Computed values

DFT-r2SCAN gives Sc3Te2Se (C2/m) a calculated band gap of 0.0 eV.

DFT-HSE06 gives Sr5V3O12Cl (P63/m) a calculated band gap of 5.6 eV.

DFT-HSE06 predicts that Zn₂SrAs₂ (P3̄m1) has a calculated band gap of 1.2 eV.

DFT-HSE06 gives BeCd₃Te₄ (P4̄3m) a calculated band gap of 2.1 eV.